SiOCH model surface of methylated a-SiO2 (2.8 Si-CH3/nm², 1.4 OH/nm²), inhibitor layer of tris(dimethylamino)(methyl)silane (bound by SiMe(NMe2)3 + H* → SiC5H15N2* + C2H7N), simulation cell cross-section 1.45 nm² / optB88-vdW//r2SCAN+rVV10 (remark: r2SCAN+rVV10 missed its lab check on layers' densities and losses; another form might fill its gaps; one patch of a glass that a learned potential made; the slab may have a lower form) / areal density at saturation (limit: no sites left, or further molecules bound more than 0.5 eV less strongly than the first): 0.7 molecules per nm²
a-Al2O3 with an OH site density of 7.2 sites/nm², inhibitor layer of butanal (bound by butanal → C4H8O*), simulation cell cross-section 1.11 nm² / r2SCAN+rVV10 (remark: this method missed its lab check on layers' densities and losses; one patch of a glass that a learned potential made; the slab has a lower form; this layer may not form) / areal density at saturation (limit: no sites left, or further molecules bound more than 0.5 eV less strongly than the first): 4.5 molecules per nm²
bare (0001) face of ruthenium, inhibitor layer of (3-aminopropyl)triethoxysilane (bound by APTES → SiC9H22NO3* + ½ H2), simulation cell cross-section 1.57 nm² / RPBE//r2SCAN+rVV10 (remark: r2SCAN+rVV10 missed its lab check on layers' densities and losses) / areal density at saturation (limit: no sites left, or further molecules bound more than 2.0 eV less strongly than the first): 1.3 molecules per nm²
bare W(110), inhibitor layer of hexafluoroacetylacetone (enol) (bound by Hhfac → C5HO2F6* + ½ H2), 1.48 nm² cell / r2SCAN+rVV10 (remark: this method missed its lab check on layers' densities and losses) / areal density at saturation (limit: no sites left, or further molecules bound more than 2.0 eV less strongly than the first): 2.0 molecules per nm²
bare (111) face of copper, inhibitor layer of methanethiol (bound by MeSH → CH3S* + ½ H2), simulation cell cross-section 1.48 nm² / r2SCAN+rVV10 (remark: this method missed its lab check on layers' densities and losses) / areal density at saturation (limit: no sites left, or further molecules bound more than 0.9 eV less strongly than the first): 6.1 molecules per nm²
bare (110) face of molybdenum, inhibitor layer of tris(dimethylamino)(methyl)silane (bound by SiMe(NMe2)3 → SiC5H15N2* + C2H6N*), simulation cell cross-section 1.54 nm² / RPBE//r2SCAN+rVV10 (remark: r2SCAN+rVV10 missed its lab check on layers' densities and losses) / areal density at saturation (limit: no sites left, or further molecules bound more than 1.7 eV less strongly than the first): 1.3 molecules per nm²
amorphous Si3N4 with F and NH surface densities of 4.3 and 4.3 nm⁻², respectively, inhibitor layer of aniline (bound by aniline → C6H6N* + H*, opening a bond of the surface), simulation cell cross-section 1.16 nm² / ωB97M-V//r2SCAN+rVV10 (remark: r2SCAN+rVV10 missed its lab check on layers' densities and losses; one patch of a glass that a learned potential made; the slab has a lower form; this layer may not form) / areal density at saturation (limit: no sites left, or further molecules bound more than 0.8 eV less strongly than the first): 3.4 molecules per nm²
a-Ta2O5 with an OH site density of 4.7 sites/nm², inhibitor layer of 3-hexyne (bound by hexyne + H* → C6H11*), simulation cell cross-section 1.27 nm² / r2SCAN+rVV10 (remark: this method missed its lab check on layers' densities and losses; one patch of a glass that a learned potential made; the slab has a lower form; this layer may not form) / areal density at saturation (limit: no sites left, or further molecules bound more than 0.6 eV less strongly than the first): 3.1 molecules per nm²
hydroxylated hexagonal La2O3(0001), with 10.0 OH per nm², inhibitor layer of butanethiol (bound by BuSH + OH* → C4H9S* + H2O), 1.20 nm² cell / ωB97M-V//r2SCAN+rVV10 (remark: r2SCAN+rVV10 missed its lab check on layers' densities and losses; the slab has a lower form) / areal density at saturation (limit: no sites left, or further molecules bound more than 1.0 eV less strongly than the first): 5.8 molecules per nm²
pristine TiN(100), inhibitor layer of HCOOH (bound by HCOOH → CHO2* + ½ H2), simulation cell cross-section 1.78 nm² / RPBE//r2SCAN+rVV10 (remark: r2SCAN+rVV10 missed its lab check on layers' densities and losses; its electronic state is in doubt) / areal density at saturation (limit: no sites left, or further molecules bound more than 1.5 eV less strongly than the first): 5.6 molecules per nm²
amorphous HfO2 with 6.7 OH per nm², inhibitor layer of CF3COOH (bound by CF3COOH + OH* → C2O2F3* + H2O), 1.19 nm² cell / optB88-vdW//r2SCAN+rVV10 (remark: r2SCAN+rVV10 missed its lab check on layers' densities and losses; one patch of a glass that a learned potential made) / areal density at saturation (limit: no sites left, or further molecules bound more than 1.0 eV less strongly than the first): 4.2 molecules per nm²